r²SCAN gives Nb2Ru3Pt3 in #47 an energy of formation of -0.54 eV/atom. r²SCAN predicts that Y5Ga2Ge2 in #64 has an energy of formation of -0.83 eV/atom. r2SCAN+rVV10 gives Tl5US5 in #12 an energy of formation of -0.78 eV/atom. r²SCAN predicts that Y2ZrIn in P4/mmm has an energy of formation of -0.26 eV/atom.